When InGaN2 (Cm, monoclinic) is calculated with GGA-PBEsol, the mean atomic volume is 13.3 Å³/atom. We ran GGA-PBEsol on Co4HfZrSi4 (C2/m, monoclinic) (ε_[100] = +1%, uniaxial) and found that its d_max from Co to its first coordination shell is 2.227 Å and its mean lateral strain ε_lat is -0.268 %. When AlNbCo6 (P4/mmm, tetragonal) is calculated with GGA-PBEsol, the electronic density of states near the Fermi level (within about 0.2 eV) is 1.217 states/eV per atom, the spin polarization near EF is -27.45 % and the largest on-site spin moment is 0.795 μB. When tetragonal tungsten disilicide (I4/mmm, tetragonal) (ε_[110] = -1.2%, uniaxial) is calculated with AM05, the electronic density of states near the Fermi level (within about 0.2 eV) is 0.086 states/eV per atom.